Compound	Symmetry	Case	Functional	Remark	²⁹Si principal hyperfine coupling constant (smallest in magnitude) [MHz]	Median-magnitude eigenvalue of A(²⁹Si) [MHz]	Largest-magnitude principal value of the ²⁹Si hyperfine tensor [MHz]
4H-SiC	P63mc	Ti–Cl defect pair (Ti(Si)–Cl(C)), 4H polytype, charge +1, spin 1, on the quasi-cubic site of C and the quasi-cubic site of Si, about Cs symmetry, nucleus: Si with 4 C at 1.87 to 1.90 Å, 4.8 Å from the atom with the most spin, mean of 2 alike	HSE06	the ground state is unsure; the isotropic part lacks core polarization	-13.7	-13.9	-16.1
diamond cubic Si	-	S–As defect pair (S(Si)–As(Si)), charge 0, spin 1/2, about Cs symmetry, nucleus: Si with 4 Si at 2.36 to 2.37 Å, 5.87 Å from the atom with the most spin, mean of 2 alike	HSE06	the cell is far too small for this state; the isotropic part lacks core polarization	-20.8	-21.2	-22.7